{"compound": "Au3PS4", "space_group": "Pmn2_1", "method": "LAK", "conduction-band effective mass [m₀]": 0.51}
{"compound": "AuNaSe", "space_group": "Cmme", "method": "PBE", "conduction-band effective mass [m₀]": 0.52}
{"compound": "Ba2ZrSi2O8", "space_group": "P4bm", "system": "+3% biaxial strain in the (001) plane", "method": "TPSS", "conduction-band effective mass [m₀]": 0.50}
{"compound": "MnCl3", "space_group": "R3", "method": "rVV10", "remark": "doubtful: the gap is so narrow that the bands may be inverted", "conduction-band effective mass [m₀]": 1.88}
{"compound": "CuAu-ordered GaAlN2", "space_group": "P-4m2", "method": "MS2", "conduction-band effective mass [m₀]": 0.24}
{"compound": "Al2MgS2Se2", "space_group": "R-3m", "system": "-0.8% equibiaxial strain in (0001)", "method": "PBE+D3(BJ)", "remark": "doubtful", "conduction-band effective mass [m₀]": 0.43}
{"compound": "ZnTe", "space_group": "P63mc", "method": "revPBE+D3", "conduction-band effective mass [m₀]": 0.10, "measured": "ZnTe (F-43m): electron mass = 0.12 m_e (weighted average over directions)"}
{"compound": "Sr3BaF8", "space_group": "Pm-3m", "method": "GLLB-SC", "conduction-band effective mass [m₀]": 0.57}
{"compound": "AlIn3O6", "space_group": "R3", "method": "r2SCAN", "conduction-band effective mass [m₀]": 0.22}
{"compound": "M'-YTaO4", "space_group": "P2/c", "system": "+1% uniaxial strain along [010]", "method": "PBEsol", "remark": "doubtful: the k-points may have missed a band edge, or a crossing of bands", "conduction-band effective mass [m₀]": 1.79}
{"compound": "ZnMgSi2N4", "space_group": "Pc", "system": "+1% equibiaxial strain in (001)", "method": "PBE", "conduction-band effective mass [m₀]": 0.33}
{"compound": "AlLu4LiS8", "space_group": "F-43m", "method": "PBE", "conduction-band effective mass [m₀]": 0.41}
{"compound": "SbNbC2", "space_group": "R3m", "method": "PBE+D3(BJ)", "conduction-band effective mass [m₀]": 0.40}
{"compound": "Al2GaIn2Sb5", "space_group": "Cm", "method": "PBEsol", "conduction-band effective mass [m₀]": 0.03}
{"compound": "AlGa2LuO6", "space_group": "R3", "method": "PBEsol", "conduction-band effective mass [m₀]": 0.31}
{"compound": "ZnSnS2", "space_group": "R-3m", "method": "AM05", "conduction-band effective mass [m₀]": 0.19}
{"compound": "H2TeO3", "space_group": "P1", "system": "pressurized to 5 GPa", "method": "PBEsol", "remark": "doubtful", "conduction-band effective mass [m₀]": 0.72}
{"compound": "rock-salt PbS", "system": "under uniaxial strain of +2.4% in the [001] direction, other dimensions fixed", "method": "rev-vdW-DF2", "conduction-band effective mass [m₀]": 0.15, "measured": "unstrained PbS (halite, Fm-3m): electron mass = 0.16 m_e"}
{"compound": "rhombohedral Al4C3", "system": "+3% equibiaxial strain in (0001)", "method": "PBEsol", "remark": "doubtful", "conduction-band effective mass [m₀]": 0.32}
{"compound": "LaNaSeTe", "space_group": "R3m", "method": "PBEsol", "conduction-band effective mass [m₀]": 0.48}
{"compound": "Cu4InGa3O8", "space_group": "P-3m1", "system": "+2% biaxial strain in the (10-10) plane, other dimensions held", "method": "optB88-vdW", "conduction-band effective mass [m₀]": 0.45}
{"compound": "SnHf2O6", "space_group": "P-3m1", "method": "PBE", "conduction-band effective mass [m₀]": 0.60}
{"compound": "Hf2PbBaO6", "space_group": "P4/mmm", "system": "[110]–[001] shear strain: +4.5%", "method": "LDA", "conduction-band effective mass [m₀]": 0.87}
{"compound": "SnSb2S2Te2", "system": "2D sheet, ε_biax = +2% in plane", "method": "revPBE", "remark": "doubtful: the gap is so narrow that the bands may be inverted", "conduction-band effective mass [m₀]": 0.26}
{"compound": "HfSiC2", "space_group": "R3m", "system": "under uniaxial strain of +1.5% in the [1-100] direction, other dimensions fixed", "method": "PBE", "remark": "doubtful", "conduction-band effective mass [m₀]": 0.48}
{"compound": "wurtzite AlN", "space_group": "P6_3mc", "system": "-2.4% equibiaxial strain in (10-10)", "method": "PBE", "conduction-band effective mass [m₀]": 0.31}
{"compound": "Sr2GaVO6", "space_group": "Fm-3m", "method": "PBEsol", "conduction-band effective mass [m₀]": 1.55}
{"compound": "YNaCs2Cl6", "space_group": "P4/mmm", "system": "pressurized to 8 GPa", "method": "LDA", "conduction-band effective mass [m₀]": 0.94}
{"compound": "Y2La4O9", "space_group": "R3", "method": "PBEsol", "conduction-band effective mass [m₀]": 1.11}
{"compound": "Zn4MgS5", "space_group": "R3m", "system": "-1.5% equibiaxial strain in (0001)", "method": "PBE", "conduction-band effective mass [m₀]": 0.19}
{"compound": "AgLi5O2S", "space_group": "P4/mmm", "system": "uniaxial strain ε = +0.75% along [100]", "method": "PBE", "remark": "doubtful", "conduction-band effective mass [m₀]": 0.75}
{"compound": "ZrTiPb2O6", "space_group": "P4/mmm", "method": "PBE", "conduction-band effective mass [m₀]": 0.80}